Computed values

[rev-vdW-DF2//r2SCAN+rVV10] bare (0001) face of cobalt, dicarbonyl(cyclopentadienyl)cobalt adsorbed on a full inhibitor layer of aniline (bound by aniline → C6H6N* + ½ H2; 2.0 per nm²), surface cell area 1.47 nm² (remark: not checked against measurements; the inhibitors move aside, over an unknown barrier): adsorption energy for molecular (undissociated) adsorption, negative if favorable = -0.71 eV
[optB88-vdW//r2SCAN+rVV10] Ge(100)-(2×1):H with one H per dimer atom, Mo(CO)6 adsorbed, surface cell area 1.28 nm² (remark: not checked against measurements): adsorption energy for molecular (undissociated) adsorption, negative if favorable = -0.54 eV
[rev-vdW-DF2//r2SCAN+rVV10] bare TiN(100) surface, Mo(CO)6 adsorbed on a full inhibitor layer of acetic acid (bound by AcOH → C2H3O2* + ½ H2; 5.6 per nm²), surface cell area 1.78 nm² (remark: not checked against measurements): adsorption energy for molecular (undissociated) adsorption, negative if favorable = -0.37 eV
[rev-vdW-DF2//r2SCAN+rVV10] bare Ru(0001), bis(N,N'-diisopropylacetamidinato)cobalt adsorbed, 1.57 nm² cell (remark: this method missed its lab check on desorption; the adsorbed molecule has a nearly broken bond): adsorption energy for molecular (undissociated) adsorption, negative if favorable = -3.97 eV
[optB88-vdW//r2SCAN+rVV10] bare (111) face of copper, tetraisopropoxohafnium adsorbed on a full inhibitor layer of acetic acid (bound by AcOH → C2H3O2* + ½ H2; 6.7 per nm²), less one molecule per cell,, surface cell area 1.48 nm² (remark: not checked against measurements): adsorption energy for molecular (undissociated) adsorption, negative if favorable = -1.13 eV
[rev-vdW-DF2//r2SCAN+rVV10] model native oxide of W: a-WO₃, 4.1 OH nm⁻², H2O adsorbed on a full inhibitor layer of 3-hexyne (bound by hexyne + H* → C6H11*; 2.7 per nm²), surface cell area 1.46 nm² (remark: r2SCAN+rVV10 missed its lab check on layers' densities and losses; one patch of a glass that a learned potential made): adsorption energy for molecular (undissociated) adsorption, negative if favorable = -0.39 eV
[rev-vdW-DF2//r2SCAN+rVV10] non-crystalline Si₃N₄ with 4.3 surface NH₂ and 4.3 surface NH per square nanometer, bis(cyclopentadienyl)nickel adsorbed, surface cell area 1.16 nm² (remark: not checked against measurements; one patch of a glass that a learned potential made; the slab has a lower form): adsorption energy for molecular (undissociated) adsorption, negative if favorable = -0.61 eV
[optB88-vdW//r2SCAN+rVV10] a-HfO₂ with an OH site density of 6.7 sites/nm², tetrakis(dimethylamido)hafnium adsorbed on a full inhibitor layer of butyl(dimethylamino)dimethylsilane (bound by SiMe2(nBu)(NMe2) + H* → SiC6H15* + C2H7N; 2.5 per nm²), surface cell area 1.19 nm² (remark: not checked against measurements; one patch of a glass that a learned potential made): adsorption energy for molecular (undissociated) adsorption, negative if favorable = -1.08 eV
[optB88-vdW//r2SCAN+rVV10] a-MoO₃ with 4.1 OH/nm² (Mo native oxide model), MoCl5 adsorbed on a full inhibitor layer of (dimethylamino)trimethylsilane (bound by SiMe3(NMe2) + H* → SiC3H9* + C2H7N; 2.7 per nm²), less one molecule per cell,, surface cell area 1.46 nm² (remark: not checked against measurements; one patch of a glass that a learned potential made): adsorption energy for molecular (undissociated) adsorption, negative if favorable = -1.36 eV
[optB88-vdW//r2SCAN+rVV10] Si(100)-(2×1), with one NH2 and one H on each dimer, and every NH2 on the same side of the row, (cyclopentadienyl)tris(dimethylamido)hafnium adsorbed, 1.18 nm² cell (remark: not checked against measurements): adsorption energy for molecular (undissociated) adsorption, negative if favorable = -0.92 eV
[r2SCAN+rVV10] bare (110) face of molybdenum, MoO2Cl2 adsorbed on a full inhibitor layer of octylphosphonic acid (bound by OctPO3H2 → PC8H18O3* + ½ H2; 5.9 per nm²), less one molecule per cell,, surface cell area 1.54 nm² (remark: not checked against measurements; it binds more strongly between the inhibitors; the reference layer relaxed to a lower form): adsorption energy for molecular (undissociated) adsorption, negative if favorable = -0.87 eV
[r2SCAN+rVV10] a-Al₂O₃ with an OH site density of 7.2 sites/nm², tetrakis(dimethylamido)molybdenum adsorbed on a full inhibitor layer of acetic acid (bound by AcOH + OH* → C2H3O2* + H2O; 5.4 per nm²), surface cell area 1.11 nm² (remark: not checked against measurements; one patch of a glass that a learned potential made; the reference layer relaxed to a lower form; the slab has a lower form): adsorption energy for molecular (undissociated) adsorption, negative if favorable = -0.61 eV
[optB88-vdW//r2SCAN+rVV10] a-TiO₂ (4.1 OH nm⁻²) with adsorbed Mo(C₆H₆) formed from Mo(C₆H₆)₂ by release of C₆H₆, H2 adsorbed, surface cell area 1.46 nm² (remark: not checked against measurements; one patch of a glass that a learned potential made; the precursor's own reaction is doubtful): adsorption energy for molecular (undissociated) adsorption, negative if favorable = -0.55 eV
[HSE06-D3(BJ)//r2SCAN+rVV10] amorphous SiO2 with 4.1 OH per nm², carrying the product of O-H* + WCl5 → O-WCl4* + HCl, H2 adsorbed, 1.45 nm² cell (remark: not checked against measurements; one patch of a glass that a learned potential made; the precursor's own reaction is doubtful; the slab has a lower form): adsorption energy for molecular (undissociated) adsorption, negative if favorable = -0.08 eV
[optB88-vdW//r2SCAN+rVV10] bare (110) face of tungsten, (cyclopentadienyl)trimethoxohafnium adsorbed on a full inhibitor layer of acetic acid (bound by AcOH → C2H3O2* + ½ H2; 7.4 per nm²), less one molecule per cell,, surface cell area 1.48 nm² (remark: not checked against measurements): adsorption energy for molecular (undissociated) adsorption, negative if favorable = -0.59 eV
[r2SCAN+rVV10] model Ru native oxide: disordered RuO₂ overlayer on Ru(0001), 3.8 OH per nm², MoCl5 adsorbed on a full inhibitor layer of acetylacetone (enol) (bound by Hacac + OH* → C5H7O2* + H2O; 2.5 per nm²), less one molecule per cell,, surface cell area 1.57 nm² (remark: not checked against measurements; includes a rearrangement of the surface; one patch of a glass that a learned potential made): adsorption energy for molecular (undissociated) adsorption, negative if favorable = -2.18 eV